Simulation summary

crystal & case & theory & remark & minimum segregation energy over all sites, relative to a substitutional site in bulk NiAl (negative if bound) [eV] \\
\hline
S_Ni at the Σ5 (310)[001] STGB of CsCl-type NiAl & one impurity atom per 0.78 nm² & DFT-r2SCAN & not checked against measurements; the solute relaxes over 1 Å off that site & -1.99 \\